We ran r2SCAN on a Zn atom (bonded to 4 O; to 5 O without the defect; 3.22 Å from the defect) at an O vacancy holding two H (charge +2; as one H on metal and a hydroxyl; the missing O was bonded to 1 In and 2 Zn; nearest metals Zn at 1.9 Å, Zn at 2.0 Å, In at 2.2 Å, Zn at 2.7 Å and Zn at 3.1 Å) in amorphous InGaZnO_x (In/Ga/Zn molar ratio 5/1/6) (remark: such values missed their lab check; a learned potential made the glass) and found that its quadrupole coupling C_Q of ⁶⁷Zn is -17.2 MHz and its field-gradient asymmetry η is 0.86.

When the band of the Hf-O stretch of OH bonded to three Hf (mixed with the symmetric Hf-O stretch of OH bonded to two Hf; the higher in wavenumber of 2 such; one mode per cell) at the reacting site before the step O-H* + O-HfCl3* → (O)2HfCl2* + HCl (earlier: HfCl4 binds at O-H and loses Cl as HCl; one surface proton had also moved) on hydroxylated monoclinic HfO2(001) slab carrying 7.6 bridging OH groups per square nanometer (supercell cross-section 1.1 nm²) is calculated with PBEsol, the mean length of the stretching bonds is 2.118 Å.

When Au_Zn in MgZn3Se4 [P-43m] (ordered phase of the alloy, optimal growth conditions for incorporation, chemical potentials of 0 eV (Au) and -1.44 eV (Zn) relative to their elemental references) is calculated with r2SCAN with HSE06 band edges (remark: not checked against measurements), the formation energy with Fermi level at valence band top (charge -1) is 2.31 eV and the formation energy with Fermi level in mid gap is 0.99 eV.

We ran r2SCAN+rVV10 on the etch step (*O)2SiF(OH) + HF(g) + H2O(g) → (*O)2SiF2 + H2O(g) + H2O(g) (HF replacing OH, with H2O as the proton's relay) on α-quartz SiO2(0001) with 9.7 geminal silanols per nm² (1.44 nm² cell) and found that its highest occupied level of the slab (before the step, relative to vacuum) is -8.19 eV, its lowest unoccupied level of the slab (before the step, relative to vacuum) is -1.93 eV, its highest occupied level of the slab (after the step, with any gaseous product gone, relative to vacuum) is -8.16 eV and its lowest unoccupied level of the slab (after the step, with any gaseous product gone, relative to vacuum) is -1.94 eV.

We ran r2SCAN+rVV10 on a single W adatom on the Al_0.75Ta_0.25 top layer of Al(111) (remark: the adatom is metastable, as it's lower once it enters or rearranges the surface; the added element's arrangement is assumed) and found that its distance to the nearest Ta atom (at its lowest site) is 2.39 Å, its height above the clean surface's outermost atom (at its lowest site) is 1.65 Å, its Bader charge (at its lowest site) is -1.87 e and its magnitude of its Hirshfeld spin moment (at its lowest site) is 0.00 μB.

When a Ga atom (bonded to 4 O at 1.82 to 1.92 Å) in amorphous In-Ga-Zn oxide (In:Ga:Zn = 3:2:1) (defect-free, quenched sample 7) is calculated with r2SCAN with semicore states (remark: such values missed their lab check; a learned potential made the glass), the quadrupole coupling C_Q of ⁷¹Ga is 22.1 MHz.

We ran RPBE//rev-vdW-DF2 on the surface reaction Ir(CH2CHCH2)(CO)3(ads) + O(ads) → Ir(CH2CHCH)(CO)3(ads) + OH(ads) on Ir(211) bearing 7.7 preadsorbed O per nm² (cell cross-section 1.82 nm^2) (remark: an adsorbed state may be short-lived; it may split as it lands; only an estimate, as no saddle converged) and found that its activation barrier from the separately adsorbed reactants is 1.30 eV.

When RuAl(110) slab with Al/Ru termination carrying adsorbed Al(CH3CH(CH2)CH3) is calculated with rev-vdW-DF2, the net Bader charge on the adsorbate is 1.03 e, the work function change on adsorption (one adsorbate per 1.01 nm²) is -0.39 eV and the highest harmonic wavenumber of the adsorbate is 3001 cm-1.

We ran HISS on C_i in monoclinic zirconia (total magnetization (μB): 1 for q = -3, 0 for q = -4, metastable minimum for q = -3) (remark: one charge is never the lowest (negative U); the same atoms are lower as another defect) and found that its mass-weighted displacement ΔQ between the charge states (-3/-4) is 6.18 amu^½ Å and its largest displacement of an atom between the charge states (-3/-4) is 0.47 Å.

When a Hf atom (bonded to 6 O at 2.02 to 2.35 Å; bonded to the added O; 0.5 Å into the amorphous HfO2 from the interface) at interstitial O (charge 0; 0.5 Å into the amorphous HfO2 from the interface) in a stack of non-crystalline HfO2 layer over a non-crystalline InGaZnO4 underlayer is calculated with HSE06 ΔSCF (remark: atoms' shifts narrowly missed their lab check; one small model of the interface; the frozen core made Hf's shifts 21% too large in test molecules), the core-level Hf 4f binding-energy shift (relative to the same atom without the defect) is -0.09 eV.

When Mo on Ta's site at the 1/2⟨111⟩ 71° mixed dislocation in Ta [Im-3m] (Burgers vector 1/2⟨111⟩, line along ⟨111⟩, glide plane (110), one defect per 8.5 Å of line) is calculated with PBEsol (remark: the same calculation in r2SCAN missed its lab check), the binding energy to the dislocation (positive if they attract) is 0.12 eV.

When the reaction Me-amd* → CH3CNCH3* + CH3N* on Al-terminated NiAl(100) (Me-amd: N,N'-dimethylacetamidinate) is calculated with harmonic transition-state theory on rev-vdW-DF2 (remark: this method missed its lab check on barriers), the log10 of the forward rate constant in s⁻¹ (200 °C) is 10.9, the log10 of the forward rate constant in s⁻¹ (300 °C) is 11.4, the log10 of the forward rate constant in s⁻¹ (400 °C) is 11.7 and the log10 of the backward rate constant in s⁻¹ (300 °C, per site at unit coverages) is 7.9.

When the removal of one surface atom as GeBr4(g) on initially bare Si0.5Ge0.5(100), with buckled dimers (p(2×2)), after adsorbing 8.2 Br per nm² (1.23 nm² cell) is calculated with RPBE//r2SCAN+rVV10 (remark: not checked against measurements; a rebuilt layer, which a real surface needn't reach; an upper bound; one random arrangement of the alloy), the removal energy (at the easiest site found, with any ligands taken from the surface) is 2.34 eV.

When a near-interface Ga dangling bond backed by three N, SiO2 on the polar faces of Al0.25Ga0.75N (0.6 Å into the Al0.25Ga0.75N from interface 1, the metal face, (0001), of Al0.25Ga0.75N against SiO2, total charge 0, reaction: among the atoms of Ga-H + HF, a step that breaks Ga-H and O-H and forms Al-F, Ga-O, Ga-O and H-H) is calculated with r2SCAN+rVV10 (remark: one path at one site in one model; may include a change elsewhere in the stack; not checked against measurements), the reaction energy (final less initial state) is 0.48 eV.

We ran PBEsol ΔSCF on r2SCAN+rVV10 geometries on a surface In atom (bonded to 3 P, and to O of the adsorbate; 0.4 Å below the adsorbate-free surface's top heavy atom) beside reacted H2O2 (split into O (on P) and H2O (on In)) on clean (110)-oriented InP surface (adsorbed at an areal density of 0.68/nm²) (remark: its lab check passed, but had no case like this; its calibration, in a metal, may not carry over; other products may be lower) and found that its core-level In 3d5/2 binding energy (from the vacuum level of the adsorbate-free surface, calibrated to one measured line) is 449.11 eV.

We ran r2SCAN+rVV10//rev-vdW-DF2 on Mo(N(CH3)2)4 adsorbed on Mo(110) precovered with 5.7 CH3 per nm² (cell cross-section 1.75 nm^2) (remark: the same calculation in rev-vdW-DF2 missed its lab check on clean surfaces; an adsorbed state may be short-lived) and found that its change in adsorption energy from the clean surface (positive if weaker) is 3.60 eV.

When the gas-phase dissociation MgCp(SiMe3)⁻ → Mg(SiMe3) + Cp⁻ is calculated with ωB97M-V//ωB97X-D3(BJ) (remark: not checked against measurements; the ion is at best metastable), the dissociation energy at 0 K is 1.82 eV.

We ran binary-encounter-Bethe (BEB) theory on G0W0 levels//ωB97X-D3(BJ) on gaseous Ru(OH) (name: hydroxoruthenium) (remark: not checked against measurements) and found that its total electron-impact ionization cross section at 8 eV is 0.0959 Å², its total electron-impact ionization cross section at 10 eV is 0.802 Å², its total electron-impact ionization cross section at 12 eV is 1.81 Å², its total electron-impact ionization cross section at 15 eV is 3.34 Å², its total electron-impact ionization cross section at 20 eV is 5.44 Å² and its total electron-impact ionization cross section at 30 eV is 7.88 Å².

When interstitial Zn diffusion in TaN (tantalum nitride) [P-62m] is calculated with r2SCAN (remark: not checked against measurements; may not be converged with the cell's size), the solution energy at the highest saddle (against bulk Zn) is 10.63 eV.

We ran ωB97M-V/C-PCM//B3LYP-D4 on the aqueous cleavage of the Si-Cl bond of Si(SiH3)3-Cl (a cluster model of silicon after a halogen's etch) by HF (no further explicit waters, etchant at 1 mol/L, direct path with no adduct) (remark: this method missed its lab check) and found that its Gibbs energy barrier at 25 °C (largest rise from the reactants or any minimum reached first) is 151.8 kJ/mol and its log10 of the Eyring rate per bond in s⁻¹ (25 °C, 1 mol/L of etchant) is -13.8.

When interstitial oxygen near the interface of SiO2 with Si0.75Ge0.25(110) pseudomorphically strained to Si (host a-SiO2, depth from interface 1: 3.3 Å, bonded neighbors: 2 Si at q = 0, 2 Si at q = -2) is calculated with HSE06 (remark: one site in one model; its rebonding leaves an atom further out short of a bond; this method missed its lab check), the transition level above valence band of Si0.75Ge0.25 (0/-1) is 0.41 eV, the transition level below conduction band of Si0.75Ge0.25 (0/-1) is 0.49 eV, the transition level above valence band of amorphous SiO2 (0/-1) is 4.22 eV and the transition level below conduction band of amorphous SiO2 (0/-1) is 3.25 eV.

We ran r2SCAN with HSE06 band edges on Pt_i in GaAl3P4 [P-43m] (ordered alloy) (remark: a lower state may be missing; spin-orbit coupling matters here, and is left out; less sure for a partly filled d or f shell) and found that its transition level above valence band (+1/0) is 0.57 eV and its transition level below conduction band (+1/0) is 1.73 eV.

We ran r2SCAN+rVV10//rev-vdW-DF2 on the reaction Mo(CH3NCH2)(N(CH3)2)* → Mo(N(CH3)2)* + CH3NCH2* on Si-terminated Mo3Si(110) precovered with 14.8 Si per nm² (1.35 nm² cell) (remark: this method puts whole depositions too far uphill; the surface itself rearranges; the layer has a lower arrangement that the search missed) and found that its reaction energy (each species adsorbed separately) is -0.74 eV.

We ran TASK on H_i near the SiO2/4H-SiC(1-100) interface (host a-SiO2, depth from interface 2: 1.8 Å, bonded neighbors: 1 O at q = +1, 1 O at q = -1) (remark: one site in one model; involves a charge that breaks a bond of the interface's own; the H stays a proton, with its electrons on the stack's own atoms; the same calculation in HSE06 missed its lab check) and found that its transition level above valence band of 4H-SiC (+1/0) is 0.16 eV and its transition level above valence band of 4H-SiC (0/-1) is 1.05 eV.